rev-vdW-DF2 run on Ni(CH2CHCH2)2 on the Ni-terminated (100) surface of δ-Ni2Si (axes b < a < c) bearing 13.4 Si atoms per nm², surface cell area 1.05 nm² (remark: the surface itself rearranges) finished: shortest bond from adsorbate Ni to surface Si = 2.29 Å, shortest bond from adsorbate C to surface Si = 1.90 Å, longest Ni-C bond length within the adsorbate = 2.22 Å, longest C-C bond length within the adsorbate = 1.51 Å